{"compound": "β-Si3N4(0001) terminated with 6.0 NH2 and 6.0 NH groups per nm²", "system": "reaction B-N-H* + Ti(NMe2)4 → B-N-Ti(NMe2)3* + HNMe2 (next cycle's ligand exchange; following N-H* + BCl3 → N-BCl2* + HCl and then N-BCl2* + NH3 → N-BCl(NH2)* + HCl and then N-BCl(NH2)* + NH3 → N-B(NH2)2* + HCl; the grafted B is bonded to one NH of the surface), slab area 1.50 nm² per cell", "method": "transition-state theory on r2SCAN+rVV10", "remark": "this method missed its lab check on barriers", "log10 of the rate constant (s⁻¹) for reaction from the adsorbed state at 100 °C": 5.5, "log10 of the rate constant (s⁻¹) for reaction from the adsorbed state at 200 °C": 6.9, "log10 of the rate constant (s⁻¹) for reaction from the adsorbed state at 300 °C": 7.8, "log10 of the rate constant (s⁻¹) for reaction from the adsorbed state at 400 °C": 8.5}
{"compound": "(101) surface of α-cristobalite SiO2 with 4.9 Q³ silanols per nm²", "system": "reaction O-SiH2(OH)* + H2O → O-SiH(OH)2* + H2 (co-reactant's ligand exchange; following O-H* + SiH2(NEt2)2 → O-SiH2(NEt2)* + HNEt2 and then O-SiH2(NEt2)* + H2O → O-SiH2(OH)* + HNEt2; the grafted Si is bonded to one O of the surface), slab area 1.63 nm² per cell", "method": "transition-state theory on HSE06-D3(BJ)//r2SCAN+rVV10 with a ωB97M-V cluster correction", "remark": "r2SCAN+rVV10 missed its lab check on barriers; a higher saddle may lie on the way", "log10 of the rate constant (s⁻¹) for reaction from the adsorbed state at 300 °C": -2.7, "log10 of the rate constant (s⁻¹) for reaction from the adsorbed state at 400 °C": -0.7}
{"compound": "AlN(0001) with co-adsorbed H on surrounding sites", "system": "reaction C2H5* → H* + C2H4(g) (β-hydride elimination; the group's β H atom goes to a surface Al atom that is two bonds from its site) at two neighbouring top atoms (Al-C2H5 and Al-H), 0.75 ML H coverage, 1.00 nm² surface cell", "method": "transition-state theory on RPBE//r2SCAN+rVV10", "remark": "not checked against measurements; the products lie above the transition state", "decadic logarithm of the kinetic constant for passing over the barrier, k in s⁻¹, at 1100 °C": 10.5, "decadic logarithm of the kinetic constant for passing over the barrier, k in s⁻¹, at 1350 °C": 11.0, "decadic logarithm of the kinetic constant for passing over the barrier, k in s⁻¹, at 1600 °C": 11.4}
{"compound": "Si(110) with H termination away from the reaction site", "system": "reaction C2H4(g) → C2H4* (addition to dangling bonds; one C atom bonds to each site) at two top atoms that face each other across a trough (bare Ge and bare Ge), periodic surface cell, 1.25 nm²", "method": "transition-state theory on HSE06-D3(BJ)//r2SCAN+rVV10", "remark": "r2SCAN+rVV10 missed its lab check on barriers", "log10 of the rate constant in s⁻¹ from the adsorbed state at 800 °C": 11.8, "log10 of the rate constant in s⁻¹ from the adsorbed state at 1000 °C": 12.0}